Calculated properties

We ran hybrid DFT (HSE06) on the Si_2O≡Si• dangling bond with added NH2, near the Al2O3/Si(001) interface (interface 2 (lower Si(001) face in contact with Al2O3), 0.6 Å into the Si) (remark: one site in one model; the site was built around H, so may be tight; a lower structure may be missing; the passivant also bonds to other atoms; not checked against measurements) and found that its ΔE of passivation with N2 and H2 molecular references at EF = E_midgap(Si), negative = exothermic is -2.82 eV and its defect passivation energy with NH3 as the reactant and 1/2 H2 as the byproduct (Fermi energy at the center of the silicon bandgap, negative if exothermic) is -1.70 eV.